DFT results

6-layer WSe2 stacked AbA BcB AbA CaC AbA BcB from bottom to top, stacking written from the bottom layer up, anion sites capitalized
functional: HSE06 on r2SCAN+rVV10 geometries
remark: not checked against measurements
calculated band gap: 1.61 eV

wurtzite BeO with Zn on 25% of the cation sites, stress-free, one quasi-random Be36Zn12O48 cell, lowest unconstrained path found for polarization reversal in 48 formula units
functional: HSE06 on r2SCAN+rVV10 geometries
calculated band gap (at the transition state): 5.80 eV

heterobilayer of ZrSSe over HfSe2, stacked AbC BaC, with atomic planes Se, Zr, S from the bottom up in the upper layer, stacking notation starts at the bottom, capitals mark anions, common in-plane lattice imposed on the layers
functional: HSE06 on r2SCAN+rVV10 geometries
remark: not checked against measurements
calculated band gap: 1.13 eV

zinc blende Al0.75Sc0.25N with As on 4.17% of the anion sites, cell and ions relaxed to zero stress, single Al36Sc12N46As2 SQS cell
functional: r2SCAN+rVV10
remark: the same calculation in HSE06 missed its lab check
calculated band gap (counting any defect levels): 2.41 eV

Se-Ga-Ga-S-S-Ga-Ga-Se (bottom to top) Ga2SSe bilayer of GaSe-type layers in AbbA BaaB stacking, stacking written from the bottom layer up, anion sites capitalized
functional: LDA
remark: not checked against measurements
calculated band gap: 1.83 eV

Mg/Si co-substituted wurtzite GaN with cation-site fractions of 16.7% Mg and 16.7% Si, (0001) film, 0% biaxial strain, one Ga32Mg8Si8N48 SQS, lowest-barrier unconstrained switching path found, 48 f.u.
functional: HSE06 on r2SCAN+rVV10 geometries
calculated band gap (at the transition state): 3.17 eV

Ca,Nb-codoped polar orthorhombic HfO2 (Pca2₁) with 3.12% Ca and 6.25% Nb on the cation sites, zero stress, single Hf29Nb2CaO64 SQS cell, homogeneous polarization switching with polar and spacer layers interchanged
functional: HSE06 on r2SCAN+rVV10 geometries
remark: another path to the same state is lower
calculated band gap (at the transition state): 5.06 eV

antipolar Pbca-Hf0.5Zr0.5O2 with 3.12% of the host cations replaced by strontium and 3.12% by tungsten, cell and ions relaxed to zero stress, single Hf15Zr15SrWO64 SQS cell
functional: HSE06 on r2SCAN+rVV10 geometries
remark: not checked against measurements
calculated band gap (counting any defect levels): 3.83 eV

antipolar orthorhombic (Pbca) ZrO2 with Ca on 6.25% of the cation sites and Nb on 12.5% of the cation sites, stress-free, one quasi-random Zr26Nb4Ca2O64 cell
functional: HSE06 on r2SCAN+rVV10 geometries
remark: not checked against measurements
calculated band gap (counting any defect levels): 4.21 eV

Hf0.5Zr0.5O2 in space group Pca2₁ (No. 29), film constrained in plane to the (011) net of the polar phase, biaxially strained by +3%, own lowest-energy orientation, alloy modeled by one Hf16Zr16O64 SQS
functional: HSE06 on r2SCAN+rVV10 geometries
remark: not checked against measurements
calculated band gap: 5.68 eV

Mn-substituted ZnO in the layered hexagonal phase, kept flat, with Mn at 33.3% cation-site occupancy, cell and ions relaxed to zero stress, single Zn32Mn16O48 SQS cell
functional: HSE06 on r2SCAN+rVV10 geometries
remark: this method missed its lab check; a structure has almost no gap, so the k-mesh may be too coarse
calculated band gap (counting any defect levels): 0.78 eV

polar orthorhombic HfO2 (space group 29) with cation-site Sc at 6.25% and compensating O vacancies on 1.56% of the O sublattice, film constrained in plane to the (001) net of the polar phase, biaxially strained by -1%, own lowest-energy orientation, alloy modeled by one Hf30Sc2O63 SQS
functional: PBEsol
remark: not checked against measurements
calculated band gap (counting any defect levels): 3.51 eV

polar orthorhombic (Pca21) ZrO2 with Y on 6.25% of the cation sites and Mo on 3.12% of the cation sites, stress-free, one quasi-random Zr29Y2MoO64 cell, uniform polarization reversal with oxygen crossing the cation planes, through Pbcm
functional: HSE06 on r2SCAN+rVV10 geometries
calculated band gap (at the transition state): 3.22 eV

polar orthorhombic HfO2 (space group 29) with cation-site Gd at 6.25% and compensating O vacancies on 1.56% of the O sublattice, (001) film, -3% biaxial strain, one Hf30Gd2O63 SQS
functional: LDA
remark: not checked against measurements; 4f levels left out
calculated band gap (counting any defect levels): 3.30 eV

Ba-doped Pbcn Hf0.75Zr0.25O2 (3.12 cat.% Ba) with compensating O vacancies on 1.56% of O sites, cell and ions relaxed to zero stress, single Hf23Zr8BaO63 SQS cell
functional: r2SCAN+rVV10
remark: not checked against measurements
calculated band gap (counting any defect levels): 4.49 eV

van der Waals stack of two oppositely oriented GeI2 monolayers in the AbC AcB arrangement, stacking written from the bottom layer up, anion sites capitalized
functional: HSE06 on r2SCAN+rVV10 geometries
remark: not checked against measurements
calculated band gap: 2.71 eV